| Compound | Space group | Functional | Remark | Volume magnetization μ0M [T] | Absolute value of the spin polarization at EF [%] |
|---|---|---|---|---|---|
| NbPdZn₂ | P4/mmm, #123 | r2SCAN | the magnetic order is undecided | 0.00 | 0.00 |